Computed values

| crystal | functional | remark | refractive index at 1550 nm |
|---|---|---|---|
| amorphous germanium-selenium-sulfur (49 at.% Ge, 24 at.% Se and 27 at.% S) | r2SCAN with HSE06's shift | a learned potential made the glass | 3.101 |